First-principles data

hexagonal Ge3 La5 Se1 (P63/mcm, #193) by r2SCAN → saturation magnetisation μ_0M_s 0.042 T, spin polarization P at the Fermi energy 82 %
tetragonal Na1 O8 Ru2 Sr1 (I-4, #82) by r2SCAN → saturation magnetisation μ_0M_s 0.21 T, spin polarization P at the Fermi energy 100 %
tetragonal Ni1 Rh1 Sn1 Ti1 (I-4m2, #119) by r2SCAN → saturation magnetisation μ_0M_s 0.20 T, spin polarization P at the Fermi energy -27 %
monoclinic F4 O2 Pu1 Rb2 (C2/m, #12) by r²SCAN+U → saturation magnetisation μ_0M_s 0.15 T
PuCuAsO (P4/nmm) by r2SCAN → saturation magnetisation μ_0M_s 0.79 T, spin polarization P at the Fermi energy 74 %
orthorhombic As1 Bi1 O6 Yb2 (Cmc21, #36) by r2SCAN → saturation magnetisation μ_0M_s 0.020 T, spin polarization P at the Fermi energy -82 %
monoclinic K3 Rb2 S6 U1 (C2/m, #12) by r²SCAN+rVV10 → saturation magnetisation μ_0M_s 0.032 T, spin polarization P at the Fermi energy -99 %
rhombohedral Br6 Na2 Np1 Rb1 (R3, #146) by r²SCAN+rVV10 → saturation magnetisation μ_0M_s 0.14 T